Q: What does hybrid DFT (HSE06) give for Ca2 In3 Mg1 Sr2 in R3m, rhombohedral?
A: The bulk modulus K is 30 GPa.

Task: estimate the DFT-PBEsol result for Ru1 Ta1 Ti4 in C2/m, monoclinic.
Answer: bulk modulus K 161 GPa

Task: estimate the DFT-PBEsol result for Pd2 Sc2 Sn1 in R-3m, rhombohedral.
Answer: bulk modulus K 113 GPa

Task: estimate the DFT-PBEsol result for Ga2 Hf6 Ni1 in P-62m, hexagonal.
Answer: bulk modulus K 131 GPa

Q: What does PET-OMat-S (machine-learned potential) give for MgNbPt2 in P4/mmm?
A: The bulk modulus K is 158 GPa.

Task: estimate the DFT-PBEsol result for B2 Sc2 Ta1 in C2/c, monoclinic.
Answer: bulk modulus K 106 GPa

Task: estimate the SevenNet-0 (machine-learned potential) result for Sr2PdSn3 in Fmmm.
Answer: bulk modulus K 40 GPa

Q: What does DFT-PBEsol give for ordered Ta₀.₈Nb₀.₂Ir in P4/mmm, tetragonal?
A: The bulk modulus K is 295 GPa.

Task: estimate the DFT-PBEsol result for Ba1 Ga4 Ir2 Pd1 in R-3m, rhombohedral.
Answer: bulk modulus K 96 GPa

Task: estimate the Stillinger-Weber (force field) result for wurtzite HgSe in P6₃mc, hexagonal.
Answer: bulk modulus K 52 GPa
In the lab, HgSe (F-43m) shows a bulk modulus of 48.3 GPa.

Task: estimate the MACE-MPA-0 (machine-learned potential) result for Cd4ZrTiO8 in P2221.
Answer: bulk modulus K 126 GPa

Q: What does MEAM (force field) give for MoPd12 in Im-3?
A: The bulk modulus K is 178 GPa.

Task: estimate the DFT-PBEsol result for Be1 Te2 Zn1 in Pmn2₁, orthorhombic.
Answer: bulk modulus K 55 GPa

Task: estimate the DFT-PBEsol result for Co1 Ni5 V2 in I4/mmm, tetragonal.
Answer: bulk modulus K 244 GPa

Task: estimate the DFT-PBEsol result for S1 Si1 Y2 in I4₁/amd, tetragonal.
Answer: bulk modulus K 82 GPa

Q: What does DFT-PBEsol give for Cd1 Nb2 O6 in C2/m, monoclinic?
A: The bulk modulus K is 112 GPa.

Q: What does PET-MAD-S 1.6+D3(BJ) (machine-learned potential) give for ZrSnTe4 in Cmc21?
A: The bulk modulus K is 23 GPa.

Q: What does PET-OMat-S (machine-learned potential) give for Al3 Ga2 P3 Sb2 in Imm2, orthorhombic?
A: The bulk modulus K is 62 GPa.

Q: What does hybrid DFT (HSE06) give for Ir2BiAsS2 in P21?
A: The bulk modulus K is 161 GPa.

Task: estimate the PET-MAD-S 1.6 (machine-learned potential) result for Al9 Nb1 Ti2 in Immm, orthorhombic.
Answer: bulk modulus K 106 GPa

Task: estimate the DFT (r2SCAN) result for ordered PuSe₀.₅S₀.₅ in P4/mmm, tetragonal (remark: doubtful).
Answer: bulk modulus K 59 GPa

Task: estimate the DFT-PBEsol result for ordered W₀.₅Mo₀.₅Pd₂ in P4/mmm, tetragonal.
Answer: bulk modulus K 238 GPa

Task: estimate the EAM (force field) result for Ag3 Au1 Ta6 in Amm2, orthorhombic (remark: doubtful: it relaxed to a cell whose proportions differ from the given one's by over 8%).
Answer: bulk modulus K 144 GPa

Task: estimate the PET-OMAD-S (machine-learned potential) result for Mo4 Nb2 W1 in Fmm2, orthorhombic.
Answer: bulk modulus K 230 GPa

Task: estimate the DFT-PBEsol result for Au1 Cu2 Ta3 Zn6 in Cmmm, orthorhombic.
Answer: bulk modulus K 156 GPa

Q: What does PET-OMAD-S (machine-learned potential) give for Cu2 Se1 Sn1 Te2 in Cmc2₁, orthorhombic?
A: The bulk modulus K is 54 GPa.

Task: estimate the MACE-MPA-0 (machine-learned potential) result for Mo3 V5 in P4/mmm, tetragonal.
Answer: bulk modulus K 238 GPa

Task: estimate the hybrid DFT (HSE06) result for C1 Fe1 Ga1 La2 in P4/mmm, tetragonal (remark: doubtful).
Answer: bulk modulus K 74 GPa

Q: What does DFT-PBEsol give for Au2 Mg1 Mn1 in P4/mmm, tetragonal?
A: The bulk modulus K is 111 GPa.

Task: estimate the DFT-PBEsol result for Al4 Mo3 Nb1 in I4mm, tetragonal.
Answer: bulk modulus K 167 GPa

Task: estimate the DFT (r2SCAN) result for O6 Pb2 Sn1 Ti1 in P4/mmm, tetragonal.
Answer: bulk modulus K 181 GPa

Task: estimate the PET-MAD-S 1.6 (machine-learned potential) result for ordered Ag₄Al₀.₅Ga₂.₅ in Pm, monoclinic.
Answer: bulk modulus K 77 GPa